disodium tetratellurite (space group P1̄), (1̄11) face; r2SCAN; specific surface energy: 0.32 J/m2
TiTa₈ (space group I4/mmm), (110) face; PBEsol; specific surface energy: 2.47 J/m2